Computed values

HSE06 gives Zr3SiO8 (space group I-42m) a calculated Eg^dir of 5.89 eV and a calculated energy gap including spin-orbit interaction of 5.66 eV.

HSE06 predicts that Li3CoMn2O6 (space group C2) has a calculated Eg^dir of 2.68 eV.

HSE06 predicts that SrCa2O3 (space group P-3m1, no. 164) has a calculated Eg^dir of 5.32 eV, a calculated energy gap including spin-orbit interaction of 5.00 eV, a mass density of 4.02 g/cc and an energy relative to competing phases of 24 meV/atom.

HSE06 gives ordered Mg0.5Zn0.5Se (space group Pmn21, no. 31) a calculated Eg^dir of 2.98 eV and a calculated energy gap including spin-orbit interaction of 2.86 eV.